Task: estimate the scalar-relativistic r2SCAN result for an isolated pair of neutral Br and Hg atoms (lowest electronic state found, the interaction energy over the bare nuclei's repulsion) (remark: not checked against measurements).
Answer: screening function (1.4 Å apart) 0.00140, screening function (1.5 Å apart) 0.000967, screening function (1.6 Å apart) 0.000655, screening function (1.8 Å apart) 0.000268, screening function (2 Å apart) 7.21e-05 and screening function (2.2 Å apart) -2.05e-05

Task: estimate the scalar-relativistic r2SCAN result for the isolated neutral Ar–As diatomic system (lowest-energy state found, ratio of the interatomic potential to the unscreened nuclear repulsion) (remark: not checked against measurements).
Answer: screening function (1.8 Å apart) 0.00109, screening function (2 Å apart) 0.000712, screening function (2.2 Å apart) 0.000554, screening function (2.4 Å apart) 0.000382, screening function (2.6 Å apart) 0.000227 and screening function (2.8 Å apart) 0.000131

Task: estimate the scalar-relativistic r2SCAN result for the isolated neutral Rh–Lu diatomic system (lowest-energy state found, ratio of the interatomic potential to the unscreened nuclear repulsion) (remark: not checked against measurements).
Answer: screening function (1.4 Å apart) 0.000725, screening function (1.5 Å apart) 0.000388, screening function (1.6 Å apart) 0.000159, screening function (1.8 Å apart) -9.64e-05 and screening function (2 Å apart) -0.000200

Q: What does scalar-relativistic r2SCAN give for an isolated pair of neutral As and Cs atoms (lowest electronic state found, the interaction energy over the bare nuclei's repulsion) (remark: not checked against measurements)?
A: The screening function (1.3 Å apart) is 0.00339, the screening function (1.4 Å apart) is 0.00250, the screening function (1.5 Å apart) is 0.00182, the screening function (1.6 Å apart) is 0.00130, the screening function (1.8 Å apart) is 0.000645 and the screening function (2 Å apart) is 0.000297.

Q: What does scalar-relativistic r2SCAN give for the isolated neutral Si–Zn diatomic system (lowest-energy state found, ratio of the interatomic potential to the unscreened nuclear repulsion) (remark: not checked against measurements)?
A: The screening function (1.1 Å apart) is 0.00719, the screening function (1.2 Å apart) is 0.00518, the screening function (1.3 Å apart) is 0.00370, the screening function (1.4 Å apart) is 0.00259, the screening function (1.5 Å apart) is 0.00175 and the screening function (1.6 Å apart) is 0.00110.

Task: estimate the scalar-relativistic r2SCAN result for the isolated neutral Ca–As diatomic system (lowest-energy state found, ratio of the interatomic potential to the unscreened nuclear repulsion) (remark: not checked against measurements).
Answer: screening function (0.5 Å apart) 0.0637, screening function (0.6 Å apart) 0.0420, screening function (0.7 Å apart) 0.0296, screening function (0.8 Å apart) 0.0218, screening function (0.9 Å apart) 0.0162 and screening function (1 Å apart) 0.0119

Q: What does scalar-relativistic r2SCAN give for the isolated neutral Pd–Re diatomic system (lowest-energy state found, ratio of the interatomic potential to the unscreened nuclear repulsion) (remark: not checked against measurements)?
A: The screening function (0.9 Å apart) is 0.00728 and the screening function (1 Å apart) is 0.00487.

Task: estimate the scalar-relativistic r2SCAN result for the isolated neutral Mn–Ag diatomic system (lowest-energy state found, ratio of the interatomic potential to the unscreened nuclear repulsion) (remark: not checked against measurements).
Answer: screening function (0.6 Å apart) 0.0364, screening function (0.7 Å apart) 0.0234, screening function (0.8 Å apart) 0.0156, screening function (0.9 Å apart) 0.0107, screening function (1 Å apart) 0.00752 and screening function (1.1 Å apart) 0.00536

Task: estimate the scalar-relativistic r2SCAN result for the isolated neutral Se–In diatomic system (lowest-energy state found, ratio of the interatomic potential to the unscreened nuclear repulsion) (remark: not checked against measurements; the basis may hold a barely bound electron too tightly).
Answer: screening function (0.4 Å apart) 0.0800

Task: estimate the scalar-relativistic r2SCAN result for the isolated neutral Rb–Hf diatomic system (lowest-energy state found, ratio of the interatomic potential to the unscreened nuclear repulsion) (remark: not checked against measurements; lacks spin-orbit coupling, which matters here).
Answer: screening function (1.1 Å apart) 0.00416, screening function (1.2 Å apart) 0.00301, screening function (1.3 Å apart) 0.00221, screening function (1.4 Å apart) 0.00162, screening function (1.5 Å apart) 0.00120 and screening function (1.6 Å apart) 0.000883

Task: estimate the scalar-relativistic r2SCAN result for the isolated neutral Lu–Hf diatomic system (lowest-energy state found, ratio of the interatomic potential to the unscreened nuclear repulsion) (remark: not checked against measurements).
Answer: screening function (0.4 Å apart) 0.0529, screening function (0.45 Å apart) 0.0412, screening function (0.5 Å apart) 0.0324, screening function (0.6 Å apart) 0.0199, screening function (0.7 Å apart) 0.0124 and screening function (0.8 Å apart) 0.00800

Task: estimate the scalar-relativistic r2SCAN result for the isolated neutral Zn–Nb diatomic system (lowest-energy state found, ratio of the interatomic potential to the unscreened nuclear repulsion) (remark: not checked against measurements).
Answer: screening function (2.2 Å apart) 2.71e-05, screening function (2.4 Å apart) -4.29e-05 and screening function (2.6 Å apart) -8.03e-05